LAK on r²SCAN geometries predicts that an In atom (bonded to 6 O; 3.76 Å from the defect) at an O vacancy holding one H (charge +1; as H on metal; the missing O was bonded to 2 In and 1 Ga; nearest metals In at 2.0 Å, Ga at 2.0 Å, In at 2.1 Å, Ga at 3.2 Å and Zn at 3.6 Å) in In-Ga-Zn oxide (amorphous, 2:1:2 metal atomic ratio) (remark: such values missed their lab check, which had only other elements; a learned potential made the glass; includes a lasting rearrangement of the glass) has a QCC C_Q for In-115 of 105 MHz.

HSE06 on r²SCAN geometries gives an In atom (bonded to 5 O and 1 H; to 5 O without the defect; 1.96 Å from the defect) at interstitial H (charge -1; as H on metal; nearest metals Ga at 1.8 Å, In at 2.0 Å, In at 2.1 Å, Ga at 3.0 Å and Ga at 3.6 Å) in amorphous ternary oxide containing indium and gallium in a mole ratio of 1 to 2 (remark: such values missed their lab check, which had only other elements; a learned potential made the glass; usually not the lowest form at this charge; the sign means little, as η is near 1) a QCC C_Q for In-115 of 227 MHz.

r2SCAN gives an In atom (bonded to 7 O; 3.62 Å from the defect) at interstitial H (charge +1; as a hydroxyl; nearest metals In at 2.7 Å, Zn at 2.7 Å, In at 2.8 Å, In at 2.9 Å and In at 3.2 Å) in amorphous In-Zn oxide (In:Zn = 5:1) (remark: such values missed their lab check, which had only other elements; a learned potential made the glass; includes a lasting rearrangement of the glass; the sign means little, as η is near 1) a QCC C_Q for In-115 of 160 MHz and an EFG asymmetry parameter η of 0.93.

HSE06 on r²SCAN geometries predicts that an In atom (bonded to 5 O; to 6 O without the defect; 2.36 Å from the defect) at an O vacancy (charge 0; the missing O was bonded to 3 In; nearest metals In at 1.6 Å, In at 2.0 Å, In at 2.4 Å, Zn at 3.1 Å and In at 3.5 Å) in amorphous ternary oxide containing indium and zinc in a mole ratio of 2 to 1 (remark: such values missed their lab check, which had only other elements; a learned potential made the glass) has a QCC C_Q for In-115 of -242 MHz.

LAK on r²SCAN geometries predicts that an In atom (bonded to 6 O; 3.66 Å from the defect) at an O vacancy (charge +2; the missing O was bonded to 1 In, 2 Ga and 1 Zn; nearest metals In at 2.4 Å, Ga at 2.5 Å, Zn at 2.7 Å, Ga at 2.8 Å and Zn at 3.2 Å) in In-Ga-Zn oxide (amorphous, 1:4:1 metal atomic ratio) (remark: such values missed their lab check, which had only other elements; a learned potential made the glass; includes a lasting rearrangement of the glass) has a QCC C_Q for In-115 of -78 MHz.

HSE06 on r²SCAN geometries predicts that an In atom (bonded to 6 O at 2.08 to 2.30 Å) in In-Ga-Zn oxide (amorphous, 4:1:1 metal atomic ratio) (non-defective cell, melt-quench realization 7) (remark: such values missed their lab check, which had only other elements; a learned potential made the glass) has a QCC C_Q for In-115 of 144 MHz.

LAK on r²SCAN geometries predicts that an In atom (bonded to 5 O and 1 H; to 6 O without the defect; 2.02 Å from the defect) at an O vacancy with one H 3.2 Å away (charge -1; as H on metal; the missing O was bonded to 3 In and 1 Ga; the metals nearest to the vacant site are Ga at 1.7 Å, In at 1.8 Å, In at 2.5 Å, Ga at 3.6 Å and Ga at 3.7 Å) in amorphous ternary oxide containing indium and gallium in a mole ratio of 1 to 1 (remark: such values missed their lab check, which had only other elements; a learned potential made the glass; metals trap two of the electrons, and in HSE06 such forms are almost never as stable as charge +1) has a QCC C_Q for In-115 of -253 MHz.

LAK on r²SCAN geometries gives an In atom (bonded to 6 O; 3.01 Å from the defect) at interstitial H (charge +1; as a hydroxyl; nearest metals Ga at 2.3 Å, In at 2.4 Å, Ga at 2.6 Å, In at 3.0 Å and In at 3.4 Å) in amorphous ternary oxide containing indium and gallium in a mole ratio of 2 to 1 (remark: such values missed their lab check, which had only other elements; a learned potential made the glass) a QCC C_Q for In-115 of -204 MHz.

r2SCAN gives an In atom (bonded to 6 O at 2.12 to 2.39 Å) in amorphous In-Ga oxide (In:Ga = 3:1) (defect-free, quenched sample 5) (remark: such values missed their lab check, which had only other elements; a learned potential made the glass; the sign means little, as η is near 1) a QCC C_Q for In-115 of 198 MHz and an EFG asymmetry parameter η of 0.94.

r2SCAN gives an In atom (neighbours O at 2.07, 2.14, 2.19 and 2.24 Å; H at 1.89 Å; nearest metal Zn at 2.99 Å; 1.89 Å from the defect) at an O vacancy holding two H (charge +2; as one H on metal and a hydroxyl; the missing O was bonded to 4 In; nearest metals In at 2.2 Å, In at 2.2 Å, In at 2.5 Å, Zn at 3.0 Å and In at 3.1 Å) in amorphous In-Ga-Zn oxide (In:Ga:Zn = 2:1:3) (remark: such values missed their lab check, which had only other elements; a learned potential made the glass; includes a lasting rearrangement of the glass) a QCC C_Q for In-115 of 271 MHz and an EFG asymmetry parameter η of 0.57.

LAK on r²SCAN geometries predicts that an In atom (bonded to 5 O; 2.97 Å from the defect) at interstitial H (charge -1; as H on metal; nearest metals Zn at 1.6 Å, In at 1.9 Å, In at 3.0 Å, In at 3.4 Å and In at 3.5 Å) in amorphous In-Ga-Zn oxide (In:Ga:Zn = 3:1:1) (remark: such values missed their lab check, which had only other elements; a learned potential made the glass; usually not the lowest form at this charge) has a QCC C_Q for In-115 of -196 MHz.

r2SCAN predicts that an In atom (with a share of the trapped electrons; neighbours O at 2.14, 2.17, 2.24 and 2.24 Å; nearest metal In at 3.09 Å; 1.69 Å from the defect) at an O vacancy (charge 0; the missing O was bonded to 4 In; nearest metals In at 1.7 Å, In at 2.0 Å, In at 2.3 Å, In at 2.7 Å and In at 3.4 Å) in amorphous In2O3 (remark: such values missed their lab check, which had only other elements; a learned potential made the glass) has a QCC C_Q for In-115 of 140 MHz and an EFG asymmetry parameter η of 0.43.

r2SCAN predicts that an In atom (bonded to 5 O; 3.75 Å from the defect) at an O vacancy (charge +2; the missing O was bonded to 3 Ga; nearest metals Ga at 2.1 Å, Ga at 2.5 Å, Ga at 2.8 Å, Ga at 3.1 Å and Ga at 3.2 Å) in amorphous ternary oxide containing indium and gallium in a mole ratio of 1 to 5 (remark: such values missed their lab check, which had only other elements; a learned potential made the glass) has a QCC C_Q for In-115 of -269 MHz and an EFG asymmetry parameter η of 0.54.

LAK on r²SCAN geometries predicts that an In atom (bonded to 5 O; 3.55 Å from the defect) at an O vacancy holding one H (charge +1; as H on metal; the missing O was bonded to 2 In and 2 Zn; nearest metals Zn at 1.8 Å, In at 2.2 Å, In at 2.2 Å, Zn at 2.9 Å and Zn at 3.5 Å) in In-Ga-Zn oxide (amorphous, 5:1:3 metal atomic ratio) (remark: such values missed their lab check, which had only other elements; a learned potential made the glass) has a QCC C_Q for In-115 of -157 MHz.

HSE06 on r²SCAN geometries gives an In atom (bonded to 6 O; 2.39 Å from the defect) at interstitial H (charge -1; as a hydroxyl; nearest metals In at 2.4 Å, Zn at 2.4 Å, In at 2.5 Å, Ga at 2.6 Å and In at 3.1 Å) in In-Ga-Zn oxide (amorphous, 3:2:1 metal atomic ratio) (remark: such values missed their lab check, which had only other elements; a learned potential made the glass; metals trap two of the electrons, and in HSE06 such forms are almost never as stable as charge +1) a QCC C_Q for In-115 of -231 MHz.

LAK on r²SCAN geometries predicts that an In atom (bonded to 6 O; 3.34 Å from the defect) at an O vacancy with one H 3.4 Å away (charge -1; as H on metal; the missing O was bonded to 3 In and 1 Zn; the metals nearest to the vacant site are In at 1.7 Å, Zn at 2.0 Å, Zn at 2.2 Å, Zn at 2.7 Å and Zn at 3.0 Å) in amorphous ternary oxide containing indium and zinc in a mole ratio of 1 to 3 (remark: such values missed their lab check, which had only other elements; a learned potential made the glass; it may ionize in a larger cell; metals trap two of the electrons, and in HSE06 such forms are almost never as stable as charge +1) has a QCC C_Q for In-115 of 142 MHz.

LAK on r²SCAN geometries gives an In atom (bonded to 5 O; 2.83 Å from the defect) at an O vacancy holding two H (charge 0; as two H on metals; the missing O was bonded to 2 In and 2 Zn; nearest metals Zn at 2.1 Å, Zn at 2.1 Å, In at 2.2 Å, In at 2.8 Å and Zn at 3.2 Å) in amorphous ternary oxide containing indium and zinc in a mole ratio of 1 to 5 (remark: such values missed their lab check, which had only other elements; a learned potential made the glass) a QCC C_Q for In-115 of 248 MHz.

HSE06 on r²SCAN geometries gives an In atom (with a share of the trapped electrons; neighbours O at 2.18, 2.29, 2.35 and 2.51 Å; nearest metal Zn at 2.63 Å; 2.6 Å from the defect) at interstitial H (charge -1; as a hydroxyl; nearest metals Zn at 2.5 Å, In at 2.5 Å, Zn at 2.5 Å, In at 2.6 Å and Zn at 2.6 Å) in amorphous InGaZnO4 (cooled at 3 K/ps) (remark: such values missed their lab check, which had only other elements; a learned potential made the glass; it may ionize in a larger cell; metals trap two of the electrons, and in HSE06 such forms are almost never as stable as charge +1; includes a lasting rearrangement of the glass) a QCC C_Q for In-115 of -378 MHz and an EFG asymmetry parameter η of 0.53.

r2SCAN predicts that an In atom (bonded to 5 O; 2.63 Å from the defect) at interstitial H (charge +1; as a hydroxyl; nearest metals Zn at 2.5 Å, In at 2.6 Å, In at 2.6 Å, In at 2.7 Å and In at 3.1 Å) in amorphous ternary oxide containing indium and zinc in a mole ratio of 1 to 1 (remark: such values missed their lab check, which had only other elements; a learned potential made the glass; includes a lasting rearrangement of the glass) has a QCC C_Q for In-115 of 294 MHz and an EFG asymmetry parameter η of 0.86.

r2SCAN predicts that an In atom (bonded to 6 O; 2.77 Å from the defect) at interstitial H (charge -1; as H on metal; nearest metals In at 1.8 Å, In at 2.1 Å, In at 2.8 Å, Ga at 3.1 Å and In at 3.2 Å) in In-Ga-Zn oxide (amorphous, 2:1:1 metal atomic ratio) (remark: such values missed their lab check, which had only other elements; a learned potential made the glass; usually not the lowest form at this charge) has a QCC C_Q for In-115 of 274 MHz and an EFG asymmetry parameter η of 0.43.

r2SCAN predicts that an In atom (bonded to 5 O at 2.10 to 2.26 Å) in amorphous ternary oxide containing indium and zinc in a mole ratio of 1 to 2 (non-defective cell, melt-quench realization 6) (remark: such values missed their lab check, which had only other elements; a learned potential made the glass) has a QCC C_Q for In-115 of -180 MHz and an EFG asymmetry parameter η of 0.49.